Calculated properties

- non-crystalline SnO$_{2}$, one triplet O2 molecule, static structure, most stable location in one simulation box, center-to-nearest-atom distance in undisturbed glass: 2.67 Å, shortest O···O contact: 2.63 Å: r²SCAN+rVV10 (remark: a learned potential made the glass; the search can miss sites where the gas takes an electron or reacts) harmonic vibrational frequency of the guest's highest mode with the glass atoms frozen 1620 1/cm, 2nd largest harmonic wavenumber of the guest species with the host immobilized 190 1/cm, 3rd highest harmonic frequency of the guest (host atoms fixed) 180 1/cm, 4th largest harmonic wavenumber of the guest species with the host immobilized 100 1/cm, 5th largest harmonic wavenumber of the guest species with the host immobilized 80 1/cm, 6th largest harmonic wavenumber of the guest species with the host immobilized 60 1/cm
- OCHCHCO on Rh(100): rev-vdW-DF2 (remark: this method missed its lab check on binding energies) harmonic free energy of adsorption at 10 Pa and 200 °C -1.45 eV, harmonic free energy of adsorption at 10 Pa and 300 °C -1.14 eV, harmonic free energy of adsorption at 10 Pa and 400 °C -0.83 eV
- alpha-Al$_{2}$O$_{3}$, Ni interstitial, charge -1, spin 1/2, about C1 symmetry, nucleus: Al with 5 O at 1.79 to 2.15 Å and 1 Ni at 2.18 Å, 2.18 Å from the atom with the most spin: r²SCAN on HSE06 geometries (remark: this charge is never the stable one; the isotropic part lacks core polarization) isotropic hyperfine parameter a for ²⁷Al 108 MHz, ²⁷Al dipolar hyperfine coupling b (A$_{∥}$ = a$_{iso}$ + 2b) 3.03 MHz
- RhAl (CsCl prototype), Σ3 (112)[1-10] symmetric tilt grain boundary, Co on Rh site, one solute per 0.87 nm² of boundary area: RPBE (remark: not checked against measurements) energy change on moving the solute from a substitutional site in bulk RhAl to the most stable segregation site -0.05 eV
- Sb$_{2}$Te$_{3}$, lattice Te atom given an initial recoil energy, tetradymite structure, site with 3 Sb neighbours, 140 atoms, T = 0 K, r2SCAN+rVV10 lattice, knock-on along [-1 0.34 0.66 -0.45] at 100° to the closest bond direction, path passing 1.7 Å from the Te atom 3.5 Å ahead: r²SCAN molecular dynamics (remark: not checked against measurements; the damage lies in a narrow window, as a stronger kick left none; from the kinematics of one head-on collision with a free atom) minimum hydrogen ion kinetic energy to reach the recoil threshold for any stable defect 527 eV, minimum helium ion kinetic energy to reach the recoil threshold for any stable defect 139 eV, minimum boron ion kinetic energy to reach the recoil threshold for any stable defect 56.9 eV, minimum fluorine ion kinetic energy to reach the recoil threshold for any stable defect 36.3 eV, minimum argon ion kinetic energy to reach the recoil threshold for any stable defect 22.6 eV, minimum arsenic ion kinetic energy to reach the recoil threshold for any stable defect 17.6 eV
- gaseous RuMeF3, name: trifluoro(methyl)ruthenium: G0W0@ωB97X-D3(BJ)//ωB97X-D3(BJ) (remark: not checked against measurements; a ground state's spin is unsure) vertical ionization energy from occupied level 19 (counted from the HOMO, degenerate levels as one) 16.8 eV, vertical ionization energy from occupied level 20 (counted from the HOMO, degenerate levels as one) 16.8 eV, vertical ionization energy from occupied level 21 (counted from the HOMO, degenerate levels as one) 17.2 eV, vertical ionization energy from occupied level 22 (counted from the HOMO, degenerate levels as one) 23.5 eV, vertical ionization energy from occupied level 23 (counted from the HOMO, degenerate levels as one) 35.4 eV, vertical ionization energy from occupied level 24 (counted from the HOMO, degenerate levels as one) 36.2 eV
- AlN (space group #216), tensile axis ∥ [110], all other σ$_{ij}$ = 0: r2SCAN tensile Cauchy stress σ at a strain of 15% 31.3 GPa, tensile Cauchy stress σ at a strain of 17.5% 32.8 GPa, tensile Cauchy stress σ at a strain of 18.6% 33.0 GPa, tensile Cauchy stress σ at a strain of 20% 32.7 GPa
- periclase (MgO), complex formed by a Ga-for-Mg substitution and a Mg monovacancy, charge +2, spin 3/2, about C2v symmetry, nucleus: O with 6 Mg at 2.09 to 2.14 Å, 5.12 Å from the atom with the most spin, mean of 2 alike: r²SCAN on HSE06 geometries (remark: in a test radical the isotropic part was over 25% off the all-electron value) ¹⁷O isotropic hyperfine coupling constant -1.63 MHz, uniaxial hyperfine constant b of the oxygen-17 nucleus (A∥ = a + 2b) -2.34 MHz
- a Ga vacancy with added 2 H near the interface of Al2O3 on GaN(0001), 0.8 Å into the GaN from interface 1, the Ga face, (0001), of GaN against Al2O3: HSE06 (remark: one site in one model) total spin magnetization in charge state +5 0.00 Bohr magnetons
- non-centrosymmetric orthorhombic HfO$_{2}$ (Pca2_1) with a cation-site La fraction of 12.5%, a compensating O-site vacancy fraction of 3.12% and the dopants filling neighbouring cation sheets one at a time perpendicular to the a direction, crossing pathway (O through the cation planes, via Pbcm), uniform ferroelectric switching in a Hf$_{28}$La$_{4}$O$_{62}$ supercell at zero stress: HSE06 on r²SCAN+rVV10 geometries (remark: includes an atom's hop to another site) calculated band gap (at the transition state) 4.94 eV
- the reaction Si2H6* → SiH3SiH2* + H* on Ru(0001) precovered with 5.9 Cl per nm², 1.02 nm² cell: r²SCAN+rVV10//rev-vdW-DF2 (remark: the same calculation in rev-vdW-DF2 missed its lab check on clean surfaces' barriers; an adsorbate has partly split; it may split as it lands) activation energy (E$_{a}$) relative to the adsorbed reactant state 0.06 eV
- single Mn adatom on uncoated InP(110), before reaction with the surface: PBEsol (remark: the same calculation in r2SCAN+rVV10 missed its lab check; the intact adatom is only metastable) energy gain on adsorption of an isolated atom, E(slab) + E(free atom) − E(adatom/slab) 2.79 eV